Computed values

HSE06 run on Si vacancy near the interface of a SiO2 layer on 4H-SiC(1-100), depth 1.0 Å on the 4H-SiC side of interface 1, 3C+1O coordination (remark: one site in one model; the defect moves or rebonds away from this site; includes a wider rearrangement of the stack; not converged with the cell's size; this method missed its lab check) finished: thermodynamic transition level ε(+3/+2) relative to the 4H-SiC valence band maximum = 0.03 eV, E_CBM − ε(+3/+2) in 4H-SiC = 3.10 eV, trap energy E_T − E_V for the +3/+2 transition, with respect to the a-SiO2 valence band = 2.18 eV, trap level (+3/+2) below E_C of a-SiO2 = 5.29 eV